Calculated properties

| crystal | system | theory | remark | ¹¹⁵In quadrupole coupling C_Q (eQV_zz/h) [MHz] |
|---|---|---|---|---|
| underdense amorphous InGaZnO4 of density 4.75 g/cm³ | In atom (bonded to 5 O; 2.75 Å from the defect) at an O vacancy holding two H (charge +2; as one H on metal and a hydroxyl; the missing O was bonded to 1 Ga and 2 Zn; nearest metals Ga at 1.8 Å, Zn at 2.5 Å, Zn at 2.8 Å, In at 3.1 Å and Ga at 3.7 Å) | HSE06 on r²SCAN geometries | such values missed their lab check, which had only other elements; a learned potential made the glass | 212 |